crystal & space group & functional & D(E) averaged from about 0.4 eV below to about 0.4 eV above EF [states/eV per atom] \\
\hline
tetragonal Ga5CoY & P4/mmm, No. 123 & LDA & 0.350 \\